First-principles data

Q: What does hybrid DFT (HSE06) give for neutral antisite Se on the Sc sublattice (SeSc) in ScTl₂BiSe₄ [P2/m, #10] (32-atom cell)?
A: The calculated HOMO-LUMO energy gap ΔEHL is 0.000 eV.

Task: estimate the vdW-DF3-opt1 result for a neutral Se vacancy (site 4 of 4) in Pb5Sn2Se7 [Immm] (28-atom cell).
Answer: calculated HOMO-LUMO energy gap ΔEHL 0.000 eV